DFT results

RbBeCl3 (C2/m)
functional: r²SCAN+rVV10
CBM effective mass: 0.42 m_e

FeP₂O₇ (C2/m)
functional: r²SCAN+U
CBM effective mass: 45.00 m_e

BaNi₂S₃ (Cmcm)
functional: DFT (r2SCAN)
CBM effective mass: 3.70 m_e

Li₂TeCl₆ (P3̄1m)
functional: r²SCAN+rVV10
CBM effective mass: 1.60 m_e